{"compound": "KCaSbI₆", "space_group": "P312", "method": "r2SCAN+rVV10", "electron density-of-states effective mass [m0]": 2.6, "effective density of states in the conduction band at 300 K [cm^-3]": 1.1e+20, "spacing of the two lowest CBs [eV]": 0.10, "effective hole mass [m0]": 3.8, "density of states effective mass of holes [m0]": 10, "effective density of states in the valence band at 300 K [cm^-3]": 8.1e+20}
{"compound": "K₃SmDy₂S₆", "space_group": "C2/m", "method": "r2SCAN+rVV10", "electron density-of-states effective mass [m0]": 1.4, "effective density of states in the conduction band at 300 K [cm^-3]": 4.1e+19, "spacing of the two lowest CBs [eV]": 0.47, "effective hole mass [m0]": 0.89, "density of states effective mass of holes [m0]": 1.6, "effective density of states in the valence band at 300 K [cm^-3]": 5.3e+19}
{"compound": "Nd2Sn2O7", "space_group": "Fd-3m", "method": "r²SCAN", "electron density-of-states effective mass [m0]": 0.35, "effective density of states in the conduction band at 300 K [cm^-3]": 5.1e+18, "spacing of the two lowest CBs [eV]": 1.52, "effective hole mass [m0]": 2.0, "density of states effective mass of holes [m0]": 4.4, "effective density of states in the valence band at 300 K [cm^-3]": 2.3e+20}
{"compound": "BeThN2", "space_group": "Cmcm", "method": "r²SCAN", "electron density-of-states effective mass [m0]": 0.48, "effective density of states in the conduction band at 300 K [cm^-3]": 8.3e+18, "spacing of the two lowest CBs [eV]": 2.06, "effective hole mass [m0]": 0.52, "density of states effective mass of holes [m0]": 1.2, "effective density of states in the valence band at 300 K [cm^-3]": 3.4e+19}